harmonic transition-state theory on r2SCAN+rVV10//rev-vdW-DF2 gives the reaction AlH2(N(CH3)3)* → AlH2* + N(CH3)3* on Al/Cu-terminated θ-CuAl2(101) (remark: the same calculation in rev-vdW-DF2 missed its lab check on barriers) a log10 k_fwd (s⁻¹) at 200 °C of 5.2, a log10 k_fwd (s⁻¹) at 300 °C of 6.8, a log10 k_fwd (s⁻¹) at 400 °C of 7.8 and a 300 °C reverse rate constant per site at unit coverages, log10(k/s⁻¹) of 6.8.

transition-state theory on r2SCAN+rVV10 with PBEsol's prefactor gives an isolated Ta adatom on Pd(100) (remark: this method missed its lab check on barriers; the adatom is metastable, as it's lower once it enters or rearranges the surface; the slab's magnetism may be an artefact; the prefactor is assumed, and may be tenfold off; only a scale, as the barrier is under 3 kT) an exchange rate per path with a surface atom at 400 °C of 1.7e+11 s⁻¹.